First-principles data

We ran r2SCAN+rVV10 on FrBi5S8 (C2/m) and found that its energy of formation is -0.58 eV/atom.

We ran r2SCAN+rVV10 shifted to the HSE06 gap on monoclinic Sr6SeS5 (C2/m) and found that its onset of direct absorption at 1 per μm is 3.83 eV, its calculated onset above band gap is 0.48 eV, its onset of direct absorption at 10 per μm is 4.03 eV, its direct absorption at 589 nm is 0.00 per μm and its efficiency of an ideal solar cell 0.5 μm thick by direct absorption is 0.2 %.

We ran DFT-r2SCAN on monoclinic SnOF2 (P21) and found that its gap slope with pressure is 26.2 meV/GPa, its calculated gap slope with log volume is -2.11 eV, its calculated least direct gap slope with log volume is -2.32 eV and its hydrostatic bulk modulus is 80.4 GPa.

When orthorhombic Sc3CoAu (Fmmm) is calculated with DFT-r2SCAN, the net moment is 0.00 μB/atom.

We ran DFT-r2SCAN on ZrTi4N2 (R-3m) and found that its nearest neighbours (Ti–N) is 2.07 Å and its nearest neighbours (Zr–Zr) is 3.01 Å.

We ran r2SCAN+U+rVV10 on CuUI6 (C2) and found that its sizes of spin moments (with spin-orbit coupling, U) is 1.32 μB.

We ran r2SCAN+rVV10 on Sr5YSe6 (C2/m) and found that its elastic constant (C44) is 45.6 GPa, its elastic constant (C55) is 45.3 GPa, its elastic constant (C66) is 34.9 GPa, its elastic constant (C15) is -14.7 GPa, its elastic constant (C25) is 15.4 GPa and its elastic constant (C35) is 0.2 GPa.

We ran r2SCAN+rVV10 on monoclinic Tl2NpPuSe4 (P2/m) and found that its energy above hull is 0.0 meV/atom, its cohesive energy is 4.40 eV/atom and its density is 8.35 g/cm³.